Computed values

formula & symmetry & functional & optical absorption coefficient for vertical transitions at a wavelength of 589 nm [per μm] \\
\hline
K2ReN3 & Cmcm & r2SCAN shifted to the HSE06 gap & 10 \\